DFT results

alpha-alumina, Fe_i, neutral, 2 unpaired electrons | HSE06 hybrid DFT | distance from Fe to O (the 6 nearest O): 2.12 Å | stretching force constant between Fe and O (the 6 nearest O): 6.3 eV/Å² | distance from Fe to Al (the 2 nearest Al): 2.12 Å | stretching force constant between Fe and Al (the 2 nearest Al): 12.0 eV/Å²
hydroxylated monoclinic HfO2(-111) with terminal and bridging OH densities of 2.3 and 2.3 nm⁻² respectively, band of the antisymmetric C-H stretch of CH2 bonded to Al and C (mixed with the antisymmetric C-H stretch of CH3 bonded to C; one mode per cell) at the reacting site after the step O-H* + AlEt3 → O-AlEt2* + C2H6, 1.3 nm² cell | DFT (PBEsol) (remark: the product may have lower forms) | mean length of the stretching bonds: 1.108 Å
low-cristobalite SiO2(101) with 4.9 F per nm², ligand transfer F* + Si(CH3)3(OCH3) → OCH3* + SiF(CH3)3, which hands OCH3 to a top Si atom (originally bonded to 3 O and 1 F), 1.63 nm² cell | HSE06-D3(BJ)//r²SCAN+rVV10 (remark: r2SCAN+rVV10 missed its lab check on barriers; a higher saddle may lie on the way) | activation barrier (from the adsorbed state): 1.23 eV | transition-state energy (relative to the separated reactants): 0.74 eV | reverse barrier (from the adsorbed products): 1.38 eV | overall barrier (largest rise from any state to a later one, desorption included): 1.23 eV
inverse spinel zinc orthostannate [P4122, no. 91], B_O, on the 8d site with 2 Zn + 2 Sn neighbours at a mean 2.11 Å | r²SCAN with HSE06 band edges (remark: an unsure finite-size correction) | zero phonon line (hole capture at charge +4): 1.68 eV | relaxation energy (hole capture at charge +4): 1.25 eV | mean phonon energy (hole capture at charge +4): 44 meV | lower bound on the Huang Rhys factor (hole capture at charge +4): 28.3 | classical barrier to nonradiative capture (hole capture at charge +4): 0.04 eV
reaction Ir(MeCp)(chd)* → Ir(cyclo[C(CH2)CHCHCHCH])(chd)* + H* on Ir(211) precovered with 7.7 O per nm², 1.82 nm² cell, chd: 1,3-cyclohexadiene | harmonic transition-state theory on r²SCAN+rVV10//rev-vdW-DF2 (remark: the same calculation in rev-vdW-DF2 missed its lab check on clean surfaces' barriers; may be too fast, as any rise to the separated fragments isn't counted) | log10 of the reaction probability per collision from the gas (300 °C, if the layer doesn't block it): 0.0
the second intermediate in the aqueous cleavage of the Si-O bond of Si(OH)2F-OSi(OH)3 (a cluster model of SiO2) by H3PO4, 6 further explicit waters, etchant at 1 mol/L, associative path; at this point: adduct | B3LYP-D4/C-PCM | Si-O distance (bond to the leaving group): 2.009 Å
SnO2 glass, one N2 molecule, at one cell's bottleneck, in a ring of 5 Sn and 5 O atoms, centred 1.75 Å from the nearest atom of the undisturbed glass, closest contact N to O 2.25 Å | rev-vdW-DF2 on r²SCAN+rVV10 geometries (remark: not checked against measurements; a learned potential made the glass; bonds of the glass change; for the intact gas, which may also react with the glass) | barrier to permeation (highest point of the easiest path through the glass, relative to the free gas): 4.94 eV | barrier to diffusion (highest point of the easiest path through the glass, relative to the lowest site): 2.96 eV
anatase (titanium dioxide), N_O-N_O pair, charge +1, spin 1/2, about Cs symmetry, nucleus: Ti with 4 O at 1.88 to 1.93 Å and 2 N at 1.93 to 2.09 Å, 2.09 Å from the atom with the most spin | HSE06 hybrid DFT (remark: hardly checked against measurements for such a metal; this charge is never the stable one; much of the isotropic part may be the PAW potential's error; the orbital term is left out, and may be large) | isotropic ⁴⁷Ti hyperfine coupling a: 3.97 MHz